DFT results

## EtSH adsorbed on bare Ni(100), coverage 1.04 per nm², intact
vdW-DF2 results
remark: at best metastable, as a reacted form is lower in r2SCAN+rVV10
shortest S-Ni bond length between adsorbate and surface: 2.24 Å